When double perovskite NaLa2TaO6 is calculated with LDA (remark: doubtful: it includes the strain energy of another functional's geometry), the heat of formation is -3.44 eV atom⁻¹.
When MgZn2P2 (space group P-3m1) is calculated with HSE06, the heat of formation is -0.47 eV atom⁻¹.